| Crystal | Space group | System | Theory | Remark | Result |
|---|---|---|---|---|---|
| m-HfO2 | - | sulfur-lutetium pair (SO–LuHf), charge +3, on the O site with 3 Hf at 2.04 to 2.14 Å | r2SCAN | such values missed their lab check, which had only other elements | initial-state Hf 4f ΔBE referenced to the defect-free host (1 atom, distance to defect center 2.8 Å, algebraic minimum over 2 nonequivalent sites at that distance) 0.50 eV; initial-state Hf 4f core-level shift (CLS, binding-energy scale) from pristine bulk for one atom in the shell 2.8 Å from the defect center, higher in value of the shell's 2 site classes 0.57 eV; initial-state Hf 4f core-level shift ΔEB with respect to the perfect crystal for the atom at 3.5 Å from the defect centre 0.68 eV; initial-state Hf 4f core-level shift ΔEB with respect to the perfect crystal for the atom at 4.7 Å from the defect centre 0.88 eV |
| N_i point defect near the SiO2-on-Si3N4 interface | - | 5.6 Å into the amorphous SiO2 from interface 1, bonded to 1 O + 1 Si at charge 0, bonded to 1 O + 2 Si at charge -1 | HSE06 | one site in one model | total spin moment in charge state -1 0.00 Bohr magnetons; shortest interatomic distance from the N atom to a bonded neighbour, O, charge state -1 1.529 angstrom; q_IAO(N), charge state -1 -0.78 e |
| CH3CH(CH3)OH* → CH3C(CH3)OH* + H* on Mo(110) precovered with 2.9 (CH3)3CN/nm² | - | 1.75 nm² cell | RPBE//rev-vdW-DF2 | - | transition-state energy relative to the gas-phase reactant 2.75 eV |
| wurtzite GaN | P63mc | B on Ga's site next to interstitial N, charge +3, atom: B with 3 N at 1.45 to 1.47 Å, part of the defect | PBEsol ΔSCF on r2SCAN geometries | such values missed their lab check, which had only other elements | B 1s XPS chemical shift vs. B on the Ga site (q = 0) 0.73 eV |
| amorphous mixed oxide of indium, gallium and zinc in the atomic proportions 1:4:1 | - | O atom (bonded to 3 Ga at 1.87 to 1.99 Å), defect-free, quenched sample 3 | r2SCAN with semicore states | such values missed their lab check; a learned potential made the glass | oxygen-17 quadrupolar coupling C_Q 6.16 MHz |
| C dangling bond (backed by three Si, a C adatom over a second-layer C) near the interface of SiO2 on the polar faces of 4H-SiC (model 2) | - | 0.5 Å into the amorphous SiO2 from interface 1, the Si face, (0001), of 4H-SiC against SiO2, total charge 0, reaction: C• + H2 → C-H + H | HSE06 | one path at one site in one model; the released atom ends up bonded, not free; this method missed its lab check | ΔE‡ (forward) 0.21 eV; ETS − EFS 2.95 eV; ΔE_rxn -2.74 eV |
| β-Ga2O3 | - | tellurium atom occupying an oxygen lattice site (TeO), charge +1, spin 1/2, on the O site with 3 Ga at a mean 1.91 Å, about Cs symmetry, nucleus: O with 3 Ga at 1.87 to 1.97 Å, 2.74 Å from the atom with the most spin, mean of 2 alike | HSE06 | this charge is never the stable one | p-orbital spin population in the atom's PAW sphere 0.078 electrons |
| gaseous AsH(NEtMe)2 | - | name: bis(ethylmethylamino)arsine | ωB97M-V//ωB97X-D3(BJ) | not checked against measurements | vertical IP 7.74 eV; adiabatic ionization potential 7.25 eV |
| amorphous In-Ga oxide (In:Ga = 2:1) | - | In atom (bonded to 5 O; 2.90 Å from the defect) at an O vacancy (charge +2; the missing O was bonded to 1 In and 2 Ga; nearest metals Ga at 2.6 Å, In at 2.7 Å, In at 2.9 Å, Ga at 2.9 Å and Ga at 3.5 Å) | r2SCAN | such values missed their lab check, which had only other elements; a learned potential made the glass; includes a lasting rearrangement of the glass; the sign means little, as η is near 1 | QCC C_Q for In-115 225 MHz; asymmetry parameter η of the electric field gradient tensor 0.91 |
| a-Al2O3 on a-SiO2 | - | O atom (bonded to 1 H at 1.02 Å, 1 Si at 1.75 Å and 1 Al at 1.85 Å; bonded to the added H; 0.5 Å into the amorphous SiO2 from the interface) at interstitial H (charge +1; 0.1 Å into the amorphous Al2O3 from the interface) in a stack | r2SCAN ΔSCF on HSE06 geometries | atoms' shifts narrowly missed their lab check; one small model of the interface; includes a wider rearrangement of the stack | XPS binding-energy shift of O 1s from the same atom's defect-free value 2.36 eV |
| the aqueous cleavage of the Ge-O bond of Ge(SiH3)3-OH (a cluster model of SiGe) by water | - | 3 further explicit waters, in pure water, direct path with no adduct | LC-ωPBE-D3(BJ)/SMD//B3LYP-D4 | this method missed its lab check | Gibbs energy change ΔG for forming the prereaction complex from the separated reactants at 25 °C 12.9 kJ/mol; ΔG‡ relative to separated reactants (Ge-O forming, Ge-O breaking, 4 H transfers, 25 °C) 108.3 kJ/mol; free energy of the product complex with respect to the isolated reactants at 25 °C 9.9 kJ/mol |
| gas-phase reaction W(CO)5(NCMe) → W(CO)5 + MeCN | - | NCMe: acetonitrile | a collision-limit estimate on PBE0-D3(BJ) | not checked against measurements | maximum possible log10 k∞ at 200 °C, k∞ in s⁻¹ 1.2; maximum possible log10 k∞ at 300 °C, k∞ in s⁻¹ 4.1; maximum possible log10 k∞ at 400 °C, k∞ in s⁻¹ 6.2 |
| gallium zinc oxide (amorphous, 2 Ga per 1 Zn) | - | O atom (bonded to 2 Ga and 1 Zn; 3.05 Å from the defect) at an O vacancy holding one H (charge +1; as H on metal; the missing O was bonded to 2 Ga and 2 Zn; nearest metals Zn at 1.9 Å, Ga at 1.9 Å, Zn at 2.4 Å, Ga at 2.4 Å and Zn at 3.4 Å) | HSE06 on r2SCAN geometries | such values missed their lab check; a learned potential made the glass | oxygen-17 quadrupolar coupling C_Q 5.48 MHz |
| diamond (C) | - | sulfur-sulfur pair (SC–SC), charge 0, C2h but nearly D3d symmetry, atom: the other of the defect's two S, with 1 S and 3 C as neighbours | r2SCAN | - | single-atom spring constant k_max along the stiffest direction with all other atoms clamped 119.9 eV/Å²; intermediate principal value of the onsite force-constant tensor Φii (all other atoms clamped) 28.7 eV/Å²; minimum principal value of the onsite force-constant tensor Φii (all other atoms clamped) 26.3 eV/Å² |
| non-crystalline SnO2 | - | one Ar atom, at one cell's lowest site, centred 2.71 Å from the nearest atom of the undisturbed glass, closest contact Ar to O 2.81 Å, at rest | r2SCAN+rVV10 | a learned potential made the glass | harmonic wavenumber ν̃ of the highest-frequency guest mode in a rigid glass matrix 190 cm⁻¹; 2nd highest harmonic frequency of the guest (host atoms fixed) 110 cm⁻¹; 3rd highest harmonic frequency of the guest (host atoms fixed) 60 cm⁻¹ |
| RhSi | Pnma, no. 62 | Ru impurity, rich limits set by the pure elements or spontaneous vacancies, ignoring other compounds | r2SCAN | not checked against measurements | Rh-rich equilibrium activation enthalpy of interstitial diffusion, with its most stable site as the zero of energy 3.86 eV; Si-rich equilibrium activation enthalpy of interstitial diffusion, with its most stable site as the zero of energy 5.55 eV |